Ti$_4$C$_2$P in Cmcm
functional: r2SCAN
ρλ along the worst axis: 33.2 ×10⁻¹⁶ Ω m²

YNi$_2$Si$_3$ in I4/mmm
functional: r2SCAN
ρλ along the worst axis: 22.5 ×10⁻¹⁶ Ω m²

YAuSi in P-6m2
functional: r2SCAN
ρλ along the worst axis: 15.8 ×10⁻¹⁶ Ω m²

Ca8Y in I4/mmm
functional: r2SCAN
ρλ along the worst axis: 32.4 ×10⁻¹⁶ Ω m²

Ni$_2$ZnAl in P4/mmm
functional: r2SCAN
ρλ along the worst axis: 7.79 ×10⁻¹⁶ Ω m²

LaY2Mg3Pt3 in Amm2
functional: r2SCAN
ρλ along the worst axis: 33.1 ×10⁻¹⁶ Ω m²

NiRh$_3$Ga$_2$ in P4/mmm
functional: r2SCAN
ρλ along the worst axis: 27.3 ×10⁻¹⁶ Ω m²
spin polarization of the current: 44 %

ordered Sr$_{0.25}$Ca$_{0.75}$Ge$_{0.25}$Si$_{0.75}$ in Pmm2
functional: r2SCAN
ρλ along the worst axis: 67.3 ×10⁻¹⁶ Ω m²